Simulation summary

m-HfO2(001) on a-SiO2, Hf atom (bonded to 6 O at 2.04 to 2.17 Å; 2.1 Å from the defect's centre; 1.6 Å into the monoclinic HfO2 from the interface) at an O vacancy (charge +2; 3.4 Å into the monoclinic HfO2 from the interface) in a stack | HSE06 ΔSCF (remark: atoms' shifts narrowly missed their lab check; one small model of the interface; atoms move off their sites; the defect has rebonded away from its first site; the frozen core made Hf's shifts 21% too large in test molecules) | core-level Hf 4f binding-energy shift (relative to the mean line inside the monoclinic HfO2 without the defect) 1.06 eV